Calculated properties

aqueous conversion of [Pb(NH2OH)2(H2O)3]²⁺ (roughly square pyramidal, singlet, ligand bound by 1 O on N and 1 amine N, protonated at O on N and amine N) to [Pb(NH2OH)2(H2O)]²⁺ (trigonal pyramidal, singlet, ligand bound by 2 O on N, protonated at amine N ×2), balanced by liquid water; ligand, in any protonation state: hydroxylamine by ωB97M-V/SMD//B3LYP-D4 with no outer waters (remark: not checked against measurements) => standard Gibbs energy change at 25 °C 3.0 kJ/mol